Computed values

β-Si3N4(0001) with 6.0 NH2 and 6.0 NH per nm², N atom (in C7H13N2Zr; bonded to 2 C and Zr; accepting an H bond from N) of the adsorbed product of the step N-Zr(C5H5)(NMe2)2* + NH3 → N-Zr(C5H5)(NH2)(NMe2)* + HNMe2 (earlier: ZrCp(NMe2)3 binds at N-H and loses NMe2 as HNMe2), coverage 0.67 per nm² by HSE06 ΔSCF on r2SCAN+rVV10 geometries (remark: not checked against measurements; the product may have lower forms) => N 1s binding energy shift with respect to N bound to 2 C and one Zr in gas-phase CpZr(NMe2)3 -1.17 eV
α-cristobalite SiO₂(101) surface with 4.9 single silanol groups per nm², N atom (in H2HfI2N; bonded to 2 H and Hf; accepting an H bond from O) of the adsorbed product of the step O-HfI3* + NH3 → O-HfI2(NH2)* + HI (earlier: HfI4 binds at O-H and loses I as HI), coverage 0.61 × 10¹⁴ cm⁻² by HSE06 ΔSCF on r2SCAN+rVV10 geometries (remark: not checked against measurements; the product may have lower forms) => E_B(N 1s) − E_B(N 1s of N bonded to 3 H in gas-phase NH₃) -1.63 eV
bare Ru(0001) surface, N atom (in C2H6N; bonded to 2 C, and to 2 Ru of the surface) of the adsorbed product of the step SiMe3(NMe2) → SiMe3* + NMe2*, coverage 0.99 × 10¹⁴ cm⁻² by RPBE ΔSCF on r2SCAN+rVV10 geometries (remark: not checked against measurements; the product may have lower forms) => N 1s core-electron binding energy shift (ΔCEBE) from N with 2 C and one Si as bonded neighbours in an isolated DMATMS molecule, adsorbate-free work function added -0.37 eV
monoclinic HfO2 (P21/c), interstitial N next to interstitial N, charge -2, on the O site with 3 Hf at 2.04 to 2.14 Å, atom: N with 1 N at 1.24 Å and 4 Hf at 2.30 to 2.43 Å, part of the defect by r2SCAN ΔSCF (remark: such values missed their lab check) => N 1s binding energy minus that of nitrogen substituting for oxygen in charge state -1 2.67 eV, initial-state contribution to the N 1s core-level shift relative to substitutional N on the O site in charge state -1 2.65 eV, final-state screening term in ΔE_B(N 1s) relative to N_O(q = -1) 0.02 eV